formula, case, functional, remark, result
α-cristobalite SiO2(101) surface with 4.9 single silanol groups per nm², "surface O atom (bonded to H and Si, and to Mg of the adsorbate; level with the adsorbate-free surface's top heavy atom) beside the adsorbed product of the step O-H* + MgCp2 → O-Mg(C5H5)* + CpH, 0.61 nm⁻² coverage", PBEsol ΔSCF on r2SCAN+rVV10 geometries, "its lab check passed, but had no case like this; the product may have lower forms", oxygen 1s ionisation energy referred to the adsorbate-free surface's vacuum level after calibration against a single measured line 539.59 eV; oxygen 1s core-electron binding energy shift (ΔCEBE) from the same level in the substrate 1.65 eV
"hydroxylated monoclinic HfO2(001), with 7.6 bridging OH per nm²", "surface O atom (bonded to 2 Hf, and to Mo of the adsorbate; 0.9 Å below the adsorbate-free surface's top heavy atom) beside the adsorbed product of the step O-H* + MoO2Cl2 → O-MoO2Cl* + HCl, coverage 0.95 per nm²", r2SCAN ΔSCF on r2SCAN+rVV10 geometries, "its lab check passed, but had no case like this; the product may have lower forms", oxygen 1s ionisation energy referred to the adsorbate-free surface's vacuum level after calibration against a single measured line 534.73 eV; oxygen 1s core-electron binding energy shift (ΔCEBE) from the same level in the substrate -0.57 eV; initial-state contribution to the substrate-referenced oxygen 1s binding-energy shift -0.54 eV; final-state term of ΔE_B(O 1s) relative to the substrate peak -0.03 eV
amorphous Al2O3 with 7.2 OH groups/nm², "surface O atom (bonded to 3 Al, and to Hf of the adsorbate; 1.8 Å below the adsorbate-free surface's top heavy atom) beside intact adsorbed HfF4, 0.90 nm⁻² coverage", r2SCAN ΔSCF on r2SCAN+rVV10 geometries, "its lab check passed, but had no case like this; one small patch, and a learned potential made the glass; the surface is metastable, as it has a lower form; a bond of the surface opens", oxygen 1s ionisation energy referred to the adsorbate-free surface's vacuum level after calibration against a single measured line 536.02 eV; oxygen 1s core-electron binding energy shift (ΔCEBE) from the same level in the substrate -0.01 eV; initial-state contribution to the substrate-referenced oxygen 1s binding-energy shift -0.05 eV; final-state term of ΔE_B(O 1s) relative to the substrate peak 0.04 eV